r2SCAN gives the (100) surface of UAsS (space group I4/mmm) (7.6 Å film) a density of states within about 0.2 eV of the Fermi level of 0.695 states/eV per atom, a spin polarisation near the Fermi level of 86.79 % and a largest spin moment on one atom of 2.191 μB.
HSE06 gives a neutral calcium antisite on the palladium site (site 1 of 3) in tetragonal calcium palladium gallium antimonide (Ca2Pd4Ga3Sb) (space group P-4m2, tetragonal) (30-atom cell) a density of states within about 0.4 eV of the Fermi level of 0.349 states/eV per atom.
MACE-MPA-0 (machine-learned potential) predicts that the (11-20) facet of hexagonal calcium copper antimonide (CaCuSb) (space group P6_3/mmc, hexagonal) (4.4 Å film) has a surface energy of 0.8 J/m².
HSE06 gives a substitutional chromium impurity at the magnesium site in AlB2-type magnesium diboride (1 in 8) (remark: doubtful: it includes the strain energy of another functional's geometry) a substitution energy of -0.6 eV.
r2SCAN predicts that a neutral O interstitial in PNO (space group I212121) (48-atom cell, from the pure elements) has a formation energy of 1.4 eV.
vdW-DF-cx gives orthorhombic MgGa2GeN4 (space group Pmm2, orthorhombic) a computed band gap of 1.0 eV.
HISS+SOC predicts that the (100) facet of tetragonal IrPt intermetallic (space group P4/nmm, tetragonal) (5.5 Å film) has a computed band gap of 0.0 eV.
PBEsol predicts that tetragonal Na10AsPO8Te2 (space group P-4m2, tetragonal) has a static dielectric constant of 7.
BEEF-vdW predicts that orthorhombic ordered PbSe0.8Te0.2 (space group Immm, orthorhombic) has a hole mass (harmonic mean over directions) of 0.130 m_e.
HSE06 predicts that the (001) surface of Li3Ba2TaN4 (space group C2/c) (4.8 Å film) has a mean distance to the nearest neighbour of 2.119 Å, a distance between the film's outermost nuclei of 3.804 Å and a shortest distance between two atoms of 1.934 Å.
HSE06 gives a substitutional calcium impurity at the magnesium site (site 2 of 2) in orthorhombic MgS (magnesium sulfide) (space group Pmmn, orthorhombic) (1 in 24) a substitution energy of -0.8 eV.
mBEEF predicts that a neutral Zn-on-Pd antisite (site 1 of 2) in Pd3Zn2O8 (space group C2/m) (26-atom cell, from the pure elements) (remark: doubtful: it includes the strain energy of another functional's geometry) has a formation energy of 0.5 eV.